monoclinic AsSb₃ in Cm, #8, +0.5% (100) biaxial strain by DFT (LDA) → strain energy 0.357 meV per atom, average of the two in-plane principal stresses (tension taken as positive) 0.337 GPa
hexagonal Fe₇Si₄ in P6̄m2, #187, in the unit cell of Fe₇Ge₄ by DFT-PBE → mean nearest-neighbour (NN) spacing 2.381 Å, mean first-shell distance ⟨R⟩ for the Si site 2.557 Å